Simulation summary

r2SCAN run on ScZr₂V₃N₃(001) surface [#123] finished: surface energy = 1.49 J/m2
r2SCAN run on Ta₂VN₃ [#189] finished: formation energy = -1.31 eV/atom
r2SCAN run on TaVNi [#63] finished: shear modulus = 92 GPa, Young's modulus = 242 GPa
r2SCAN+U run on Ni₇Ga₂O₁₀(2̄12) surface [#2] finished: surface energy = 1.07 J/m2
r2SCAN run on LiLu₂CuSe₄(011) surface [#14] finished: ionization potential = 4.92 eV
r2SCAN run on RbK₃Sc₃₆Zr₁₆O₈ [#187] finished: shear modulus = 43 GPa, Young's modulus = 107 GPa
HSE06 run on BeZnGe₂As₄ [#7] finished: calculated least direct gap = 1.29 eV, calculated band gap with spin-orbit coupling = 1.13 eV
r2SCAN run on TaMnGa₆ [#123] finished: magnetic moment = 0.00 μB/atom
r2SCAN run on ZrMnAl [Imma], (010) surface finished: surface energy = 1.88 J/m2
r2SCAN run on Co₃NiGe₄ [#6] finished: largest atomic moment = 1.02 μB, magnetisation = 0.11 T, size of the spin polarisation at Fermi level = 65 %
HSE06+D3 run on chalcopyrite CuGaTe2 [I-42d] finished: calculated band gap = 1.57 eV [measured: band gap 1.24 eV (chalcopyrite)]
HSE06 run on NaLi₃Mo₆Se₈ [#148] finished: calculated band gap = 2.04 eV
r2SCAN+rVV10 run on BaLaSb [#139] finished: density = 5.81 g/cm³, energy above competing phases = 24 meV/atom, cohesive energy = 4.17 eV/atom, states at Fermi level = 0.93 per eV per atom
derived from HSE06, and from the study of doping limits (r2SCAN, against HSE06's band edges) run on MgGa3SnP5 [C2221] finished: span between the two doping limits = 0.47 eV
r2SCAN run on Ta₂₀C₁₉(401̄) surface [#12] finished: surface energy = 1.73 J/m2
r2SCAN+rVV10 run on Rb₂LaCo₄Ge₄ [#139] finished: density = 5.12 g/cm³, cohesive energy = 4.07 eV/atom, states at Fermi level = 0.561 per eV per atom
r2SCAN with spin-orbit coupling run on La₃Cu₃Bi₄ [#220] finished: spin splitting at the valence edge in r2SCAN = 2 meV, spin splitting at the conduction edge in r2SCAN = 5 meV, valley splitting of the valence edge in r2SCAN = 0.000 meV
r2SCAN run on MgZr₂N [#194] finished: magnetic moment = 0.00 μB/atom
r2SCAN run on Gd₃In₅ [#63] finished: density = 8.25 g/cm³, energy above competing phases = -20 meV/atom, cohesive energy = 3.60 eV/atom, states at Fermi level = 0.54 per eV per atom
r2SCAN run on LaOs₄B₄ [#86] finished: volume = 12.9 Å³/atom
r2SCAN run on kagome Fe₃Sn₂ finished: density = 8.22 g/cm³, energy above competing phases = 74 meV/atom, cohesive energy = 4.01 eV/atom, states at Fermi level = 0.56 per eV per atom
r2SCAN run on KZrAsSe [#160] finished: volume = 26.3 Å³/atom
r2SCAN+rVV10, against HSE06's band edges run on CdZn₂BeS₄ [#121], P_S defect finished: defect's acceptor level, above the valence-band top = 1.18 eV, defect's deepest level, from the nearer band edge = 1.18 eV, peak energy of the acceptor's emission = 1.98 eV, defect's classical barrier to capture = 2.65 eV
r2SCAN+rVV10 run on Ac4Si2AsO8Br [P21/m] finished: formation energy = -3.29 eV/atom
r2SCAN run on YBi₃O₆ [#146] finished: bulk modulus = 62 GPa
r2SCAN+rVV10 run on Zr₅AsSe₄ [#139] finished: formation energy = -1.32 eV/atom
r2SCAN+rVV10 run on PbZn₂₆Te₂₇(331) surface [#216] (remark: may be polar) finished: surface energy = 0.50 J/m2
r2SCAN run on RbK₂Pt₈ [#194] finished: density = 12.83 g/cm³, energy above competing phases = 112 meV/atom, cohesive energy = 4.49 eV/atom, states at Fermi level = 0.46 per eV per atom
r2SCAN run on Ba₂NiO₄ [#139] finished: bulk modulus = 97 GPa
r2SCAN run on Tl3BiSe3 [R3m], (11-23) surface finished: surface energy = 0.17 J/m2
HSE06 run on chromium orthoborate [#62] finished: calculated least direct gap = 4.17 eV, density = 4.14 g/cm³, energy above competing phases = 46 meV/atom
r2SCAN run on Fe₂RhPt₂Al [#10] finished: formation energy = -0.57 eV/atom